DFT results

Crystal, Symmetry, System, Functional, Remark, Result, experimental value
cubic LaRh3In4, "Im-3m, cubic", -, HSE06 hybrid DFT, -, density of electronic states g(E) within roughly 0.4 eV on either side of the Fermi level 0.792 states/eV per atom, -
trigonal GdCuCd, "P31m, trigonal", "Zn at the Cu position (6-fold site), 1 of 9 replaced", GGA-PBEsol, -, density of electronic states g(E) within roughly 0.4 eV on either side of the Fermi level 0.951 states/eV per atom; spin polarization around the Fermi energy -20.55 %; maximum site-projected spin moment 7.033 μ_B, -
orthorhombic ordered GaAs0.5Sb0.5, "Pmn2_1, orthorhombic", "(110)-oriented surface, 8.1 Å thick layer", HISS, -, calculated band gap 1.30 eV, "bulk GaAs0.5Sb0.5 (alloy, F-43m): band gap = 0.81 eV"
tetragonal Zr5Fe4Rh, "P4/mmm, tetragonal", -, MACE-MPA-0 (machine-learned potential), -, volume per atom 16.4 Å3/atom, -
Ta4CrMo5C4N6, P3m1, far pair, r2SCAN meta-GGA, -, a-axis lattice constant 5.811 Å; c-axis lattice parameter 14.13 Å; shortest Cr–Cr distance 5.659 Å, -
orthorhombic SrCaNH, "Imma, orthorhombic", -, HSE06 hybrid DFT, -, ΔH_mix relative to Sr2NH (Fd-3m) and Ca2NH (Fd-3m) 20.19 meV per atom, -
orthorhombic NbCo, "Pnma, orthorhombic", "(001)-oriented surface, 7.5 Å thick layer", r2SCAN meta-GGA, -, work function φ 4.07 eV, -
half-Heusler VRuSb, -, "Mn at the Ru position, 1 of 8 replaced", PBEsol+SOC, -, net spin magnetic moment per cell 0.938 μ_B; maximum site-projected spin moment 1.283 μ_B; max. abs. orbital moment on a single atom 0.018 μ_B, -
tetragonal AgCuGa2Se4, "I-4, tetragonal", -, HSE06 hybrid DFT, -, enthalpy of formation -0.60 eV/atom, -
monoclinic NaFeGe2O6, "C2/c, monoclinic", "(001)-oriented surface, 5.3 Å thick layer", GGA-PBEsol, not the ground state, maximum site-projected spin moment 3.666 μ_B, -
half-Heusler ScNiBi, F-43m, "(110) surface, 4.4 Å film", r2SCAN meta-GGA, -, calculated band gap 0.51 eV, -
melilite-type K2CoV2O7, -, "F at the O position (next to 2 V), 1 of 14 replaced", vdW-DF2, -, calculated largest energy gap near the Fermi level 0.593 eV; calculated electronic gap between occupied and empty levels 0.000 eV, -
trigonal HfZrC, "P3m1, trigonal", -, HSE06 hybrid DFT, -, density of electronic states g(E) within roughly 0.4 eV on either side of the Fermi level 0.504 states/eV per atom, -
orthorhombic silver thiophosphate (Ag3PS4), "Pmn2_1, orthorhombic", "Cr at the P position, 1 of 4 replaced", r2SCAN meta-GGA, -, net spin magnetic moment per cell 1 μ_B; maximum site-projected spin moment 1.387 μ_B, -
triclinic In3S4, "P-1, triclinic", "neutral B interstitial, supercell of 35 atoms, under indium-rich conditions", optB88-vdW, doubtful: it includes the strain energy of another functional's geometry, energy of formation 1.54 eV, -
tetragonal Zr2TiO6, "P4_2/mnm, tetragonal", "(100)-oriented surface, 7.1 Å thick layer", HSE06 hybrid DFT, -, calculated lowest direct bandgap 4.519 eV, -
monoclinic CaMg6Cu6, "C2/m, monoclinic", "Zn at the Cu position (site 2 of 2), 1 of 12 replaced", GGA-PBEsol, -, density of electronic states g(E) within roughly 0.4 eV on either side of the Fermi level 0.405 states/eV per atom, -
tetragonal Mn8Co, "I4/mmm, tetragonal", -, MEAM (force field), not the ground state, bulk modulus B 143 GPa, -
tetragonal V5CrPd2, "P-4m2, tetragonal", -, r2SCAN meta-GGA, doubtful, density of electronic states g(E) within roughly 0.4 eV on either side of the Fermi level 0.986 states/eV per atom; maximum site-projected spin moment 2.567 μ_B; ΔH_mix relative to V3Pd (Pm-3n) and Cr3Pd (Pm-3n) -72.97 meV per atom, -
hexagonal Mn3SnGe2, "P6/mmm, hexagonal", "Cd at the Sn position, 1 of 6 replaced", AM05, -, density of electronic states g(E) within roughly 0.4 eV on either side of the Fermi level 0.682 states/eV per atom; spin polarization around the Fermi energy -19.65 %; net spin magnetic moment per cell 36.44 μ_B; maximum site-projected spin moment 2.268 μ_B, -
shandite-type Pd3Tl2S2, -, "neutral S on the Tl site (6-fold site), 28-site supercell", r2SCAN meta-GGA, -, density of electronic states g(E) within roughly 0.4 eV on either side of the Fermi level 0.523 states/eV per atom, -
trigonal Y3SeS2, "P-3m1, trigonal", "neutral vacant Y site (next to 6 S), relative to the pure elements, supercell of 24 atoms", r2SCAN meta-GGA, doubtful, energy of formation 1.08 eV, -
cubic MgRuCoSi, "F-43m, cubic", "neutral Si on the Mg site, 32-site supercell", r2SCAN meta-GGA, -, density of electronic states g(E) within roughly 0.4 eV on either side of the Fermi level 0.348 states/eV per atom, -
cubic Na2MnH6, "Fm-3m, cubic", -, mTASK, -, conduction-band effective mass 0.66 mₑ, -
tetragonal YCoGe, "P4/nmm, tetragonal", -, r2SCAN meta-GGA, -, density of electronic states g(E) within roughly 0.4 eV on either side of the Fermi level 0.784 states/eV per atom, -
tetragonal MoCo8, "I4/mmm, tetragonal", -, BEEF-vdW, doubtful, net magnetization 1.03 μB per atom, -
Zn2InAl2, -, "film, in (100) orientation,, thickness t ≈ 10 Å (ordered-cell indices), Mg substitution at the outermost In sites", GGA-PBEsol, -, avg. NN distance rNN 2.595 Å; vertical height h between the lowest and highest atoms 8.081 Å; nearest-neighbor distance between a substituted site and the rest of the film 2.817 Å, -
cubic OsGe, "P2_13, cubic", -, DFT-LDA, doubtful, conduction-band effective mass 4.42 mₑ, -
Heusler HfPd2Sn, Fm-3m, -, optB86b-vdW, -, density of electronic states g(E) within roughly 0.2 eV on either side of the Fermi level 0.408 states/eV per atom; average Fermi velocity 5.301 10⁵ m/s, -
In2Se, P63/mmc, "(0001) surface, 11.3 Å film", HSEsol+SOC, doubtful: it includes the strain energy of another functional's geometry, surface formation energy 0.27 J/m2, -
tetragonal Ir4Pt5, "I4/mmm, tetragonal", "(100)-oriented surface, 12.4 Å thick layer", r2SCAN meta-GGA, -, calculated band gap 0.00 eV, -
ZrNi2Al5, I4/mmm, "(100) surface, 8.0 Å film", PET-MAD-S 1.6 (machine-learned potential), -, surface formation energy 1.86 J/m2, -